Calculated properties

| Formula | Space group | System | Functional | Remark | Result | experiment |
|---|---|---|---|---|---|---|
| Ga2AlSbAs2 | I-4m2 | - | rSCAN | - | volume per atom 24.8 A^3/atom | - |
| alpha-GeTe | No. 160 | at 4.5 GPa | DFT (PBE) | doubtful: the gap is so narrow that the bands may be crossed or inverted | calculated E$_{gap}$ 0.10 eV | GeTe (R3m) at ambient pressure: optical gap 0.8 eV (crystalline, approximate absorption edge, probably Burstein-shifted above the true gap) |